Calculated properties

TiMoSi2 (Pmn21), (100) surface, 5.9 Å film; DFT-PBEsol; surface energy γ: 2.17 J/m²
(110)-oriented full-Heusler Pd2LiGe surface, thickness t = 6.4 Å; WC (remark: doubtful: it includes the strain energy of another functional's geometry); surface energy γ: 1.01 J/m²
(110)-oriented SiGeC2 surface (P4/mmm, No. 123), thickness t = 8.5 Å; PW91 (remark: doubtful: it includes the strain energy of another functional's geometry); surface energy γ: 0.71 J/m²
(010)-oriented SnGeN2 surface (Ima2, No. 46), thickness t = 11.5 Å; SCAN (remark: doubtful: it includes the strain energy of another functional's geometry); surface energy γ: 1.21 J/m²
(110)-oriented AlInN2 surface (I-42d, No. 122), thickness t = 8.3 Å; PET-MAD-S 1.6+D3(BJ) (machine-learned potential); surface energy γ: 2.17 J/m²
(010)-oriented In3PAsSb surface (Imm2, No. 44), thickness t = 6.6 Å; MACE-MPA-0 (machine-learned potential); surface energy γ: 0.45 J/m²
(11-20)-oriented AlGa2InAs4 surface (R3m, No. 160), thickness t = 4.1 Å; AM05 (remark: doubtful: it includes the strain energy of another functional's geometry); surface energy γ: 0.48 J/m²
(0001)-oriented beta-trisilicon tetranitride surface, thickness t = 7.3 Å; DFT (LDA) (remark: doubtful: it includes the strain energy of another functional's geometry); surface energy γ: 3.12 J/m² [experiment: Si3N4 (phase not stated): mean surface energy 1.8 J/m² (powder, clean, not oxidised)]
(11-20)-oriented Cd2SeTe surface (P3m1, No. 156), thickness t = 8.9 Å; TPSS (remark: doubtful: it includes the strain energy of another functional's geometry); surface energy γ: 0.16 J/m²
GaAlN2 (R-3m), (11-20) surface, 4.4 Å film; DFT-PBEsol; surface energy γ: 2.87 J/m²
(001)-oriented zinc tungsten oxide surface (P2/c, No. 13), thickness t = 5.0 Å; PET-OMat-S (machine-learned potential); surface energy γ: 0.73 J/m²
(110)-oriented copper aluminum telluride surface (I-42d, No. 122), thickness t = 10.8 Å; PET-OMAD-S (machine-learned potential); surface energy γ: 0.37 J/m²
(11-20)-oriented KO3Br surface (R3m, No. 160), thickness t = 14.8 Å; PBE+D4; surface energy γ: 0.24 J/m²
V2CrFe (P4/mmm), (110) surface, 4.0 Å film; SevenNet-l3i5 (machine-learned potential); surface energy γ: 2.61 J/m²
(111)-oriented L12 FePt3 surface (Pm-3m, No. 221), thickness t = 8.9 Å; DFT-PBEsol (remark: not the ground state); surface energy γ: 1.89 J/m²
(110)-oriented AlSc2N3 surface (I4/mmm, No. 139), thickness t = 6.6 Å; MACE-MPA-0 (machine-learned potential); surface energy γ: 0.99 J/m²